formula & case & theory & remark & result \\
\hline
(101) surface of α-cristobalite SiO₂ with 4.9 Q³ silanols per nm² & reaction O-SiH3* + H2Se → O-SiH2(SeH)* + H2 (co-reactant's ligand exchange; following O-H* + SiH3(NiPr2) → O-SiH3* + HNiPr2; the grafted Si is bonded to one O of the surface), cell area 1.63 nm² & r²SCAN+rVV10 & - & vacuum-aligned highest occupied eigenvalue of the initial slab -8.12 eV; lowest unoccupied energy level of the starting slab with respect to vacuum -1.52 eV; change in outward dipole moment per cell from the initial surface to the transition state -0.16 e Å \\
amorphous Ga-Zn oxide (Ga:Zn = 1:5) & O atom (bonded to 1 Ga and 3 Zn; 3.03 Å from the defect) at interstitial H (charge +1; as a hydroxyl; nearest metals Zn at 2.4 Å, Zn at 2.4 Å, Zn at 2.5 Å, Zn at 2.5 Å and Zn at 2.7 Å) & DFT-r2SCAN & not checked against measurements; a learned potential made the glass; without the cell's charged background, about 0.2 eV higher per unit of positive charge; with the core hole its sign may differ & initial-state ΔBE(O 1s) vs. the O mean in the defect-free film 0.18 eV; change in the atom's initial-state O 1s binding energy on introducing the defect -0.04 eV \\